Computed values

Ag7AuAl6 in Amm2 was studied in r2SCAN (remark: doubtful: the cell and its end members may not have kept one structure), where its mixing enthalpy with respect to I4/mmm Au₄Al₃ and I4/mmm Ag₄Al₃ equals 1.637 meV atom⁻¹.